DFT results

rev-vdW-DF2//r2SCAN+rVV10 run on α-AlF3(01-12) at its sixfold site, reaction AlCl2* + F* → Al vacancy + AlFCl2(g) at a top Al atom (originally bonded to 6 F), 1.92 nm² cell (remark: not checked against measurements; a state may be metastable) finished: energy change on desorption of the etch product = 4.07 eV
DFT (r2SCAN) run on amorphous oxide of Ga and Zn in the atomic ratio 1:5, Zn atom (bonded to 4 O; 2.56 Å from the defect) at interstitial H (charge +1; as a hydroxyl; nearest metals Zn at 2.4 Å, Zn at 2.6 Å, Zn at 3.1 Å, Ga at 3.1 Å and Zn at 3.1 Å) (remark: not checked against measurements; a learned potential made the glass; without the cell's charged background, about 0.2 eV higher per unit of positive charge; with the core hole its sign may differ) finished: initial-state chemical shift of the Zn 1s binding energy from its mean in the defect-free film = 0.08 eV, change in the atom's initial-state Zn 1s binding energy on introducing the defect = 0.25 eV
detailed balance with unit sticking on rev-vdW-DF2 run on C(CH3)CH2CH2CH2CH ring adsorbed on the silicon-terminated (210) face of HfSi (axes ordered b < c < a) (remark: this method missed its lab check on binding energies) finished: log10 k_des(200 °C) in s⁻¹ = 7.7, log10 k_des(300 °C) in s⁻¹ = 9.3, log10 k_des(400 °C) in s⁻¹ = 10.3
ωB97M-V//ωB97X-D3(BJ) run on protolytic ligand exchange Ti(CH3CH(CH3)O)4 + N2H4 → Ti(CH3CH(CH3)O)3(NH2NH) + CH3CH(CH3)OH in the gas phase (remark: this method missed its lab check on activation energies; the saddle lies below the separated products) finished: enthalpy of the singlet transition state relative to the separated reactants at 298 K = 29.9 kJ/mol
RPBE ΔSCF on r2SCAN+rVV10 geometries run on pristine Al(111), N atom (bonded to 2 C and Sn; one of 2 alike) of intact adsorbed Sn(NMe2)4, surface concentration Γ = 0.91 nm⁻² (remark: not checked against measurements; partly dissociated, with a bond stretched by over 18%; at best metastable, as a reacted form is lower; a charge-transfer final state, so the main line may lie higher) finished: N 1s BE shift vs. N bonded to 2 C and Sn in Sn(NMe2)4(g) (WF of adsorbate-free surface added) = -1.71 eV
LAK + defect scattering theory run on Ti5Si3 (titanium silicide) (#193), titanium vacancy defect neighboring a nitrogen interstitial (Vac_Ti–N_i), Ti vacancy on the 4d site (remark: not checked against measurements; only the initial slope, as a whole at.% may add far less; only metastable, as the same atoms are lower as a pair) finished: Tr(Δρ_0)/(3c) (c → 0) = 113 μΩ cm per at.%
r2SCAN+rVV10 on rescaled r2SCAN geometries run on RhAl intermetallic (#221), phosphorus interstitial (P_i), in 1 bar PH3 + 1 bar H2, provided no compound precipitates (remark: not checked against measurements; the small cell strains the interstitial, raising its energy) finished: log10 of the equilibrium concentration of dissolved P in atoms per host atom at 100 °C = -76.6, log10 of the equilibrium concentration of dissolved P in atoms per host atom at 400 °C = -41.9, log10 of the equilibrium concentration of dissolved P in atoms per host atom at 800 °C = -25.7
RPBE//rev-vdW-DF2 run on reaction MoI* + H* → Mo* + HI* on Mo/Si-terminated tetragonal MoSi2(110) (remark: this method puts whole depositions too far uphill) finished: energy change of the surface reaction, each species adsorbed on its own = 1.71 eV
LAK with a full core hole on r2SCAN geometries run on amorphous oxide of Ga and Zn in the atomic ratio 1:2, O atom (of a hydroxyl; neighbours Zn at 1.91 Å (which has 4 O), Zn at 1.96 Å (4 O); H at 0.984 Å; 0.98 Å from the defect) at interstitial H (charge +1; as a hydroxyl; nearest metals Zn at 2.3 Å, Zn at 2.4 Å, Ga at 2.5 Å, Zn at 2.8 Å and Zn at 3.0 Å), spectrum broadened by 1 eV, photon energies calibrated using the experimental ZnO peak (remark: not checked against measurements; a learned potential made the glass) finished: O K-edge XAS peak cross-section (1st of 3 peaks) = 0.95 Mb, O K-edge absorption cross section at the 2nd of 3 peaks = 1.31 Mb, O K-edge XAS peak height (absolute cross section, 3rd of 3 peaks) = 0.45 Mb
RPBE//rev-vdW-DF2 run on the reaction MoO2I2* → MoO2I* + I* on Mo(110) precovered with 10.7 Si per nm², 1.12 nm² cell (remark: no saddle, and the path may rise further; a reactant or product has no intact minimum) finished: apparent activation energy along the proposed path, relative to the reactant in the gas phase = -1.41 eV
r2SCAN molecular dynamics run on GaN (gallium nitride) (#186), PKA on the N sublattice, wurtzite (B4), 4-fold coordinated by Ga, 192-atom box at 0 K, initial momentum tilted about 3° from [000-1] and 3° from the bond vector toward a neighbor, with the Ga atom 1.9 Å ahead lying 0.1 Å off the recoil axis (remark: the pseudopotentials are a few % off in the closest collision) finished: max. PKA displacement (E_PKA = 67.5 eV) = 4.66 angstrom, max. PKA displacement (E_PKA = 74 eV) = 6.08 angstrom
hybrid DFT (HSE06) run on 2H-MoTe2 (#194), lithium interstitial (Li_i) finished: d_NN(Li–Te) at q = 0 = 2.73 angstrom